According to DD-PBE0 on HSE06 geometries, a vacant O site in monoclinic hafnium oxide [#14] (charge -2, spin 1, on the O site with 4 Hf at a mean 2.20 Å, about C1 symmetry, nucleus: Hf with 6 O at 2.09 to 2.25 Å, 3.25 Å from the atom with the most spin) (remark: hardly checked against measurements for such a metal; the ground state is unsure; the orbital term is left out, and may be large; the isotropic part lacks core polarization) has a ¹⁷⁷Hf isotropic hyperfine parameter a_iso of -5.26 MHz and an axial part (A∥ − A_iso)/2 of the ¹⁷⁷Hf hyperfine tensor of 3.31 MHz.
According to HSE06, B on Si's site in HfSiO4 [I41/amd] (charge 0, spin 1/2, about Cs symmetry, nucleus: Hf with 8 O at 2.08 to 2.37 Å, 2.37 Å from the atom with the most spin) (remark: the isotropic part lacks core polarization) has a ¹⁷⁷Hf isotropic hyperfine parameter a_iso of -9.99 MHz and an axial part (A∥ − A_iso)/2 of the ¹⁷⁷Hf hyperfine tensor of -0.49 MHz.
At the r²SCAN on HSE06 geometries level, interstitial Hf in diamond cubic Si [Fd-3m] (charge +1, spin 3/2, about Td symmetry, nucleus: Hf with 10 Si at 2.51 to 2.80 Å, part of the defect and with the most spin) (remark: hardly checked against measurements for such a metal; the orbital term is left out, and may be large; the isotropic part lacks core polarization) shows a ¹⁷⁷Hf isotropic hyperfine parameter a_iso of 5.92 MHz and an axial part (A∥ − A_iso)/2 of the ¹⁷⁷Hf hyperfine tensor of 0.00 MHz.
At the PBEsol on HSE06 geometries level, C on O's site in HfZrO4 [Pc] (polar orthorhombic phase, Hf and Zr in alternate (001) planes, charge +1, spin 1/2, on the O site with 2 Hf and 2 Zr at a mean 2.19 Å, about C1 symmetry, nucleus: Hf with 6 O at 2.06 to 2.25 Å and 1 C at 2.36 Å, 2.36 Å from the atom with the most spin) (remark: this charge is never the stable one; the isotropic part lacks core polarization) shows a ¹⁷⁷Hf isotropic hyperfine parameter a_iso of 70.8 MHz and an axial part (A∥ − A_iso)/2 of the ¹⁷⁷Hf hyperfine tensor of 7.39 MHz.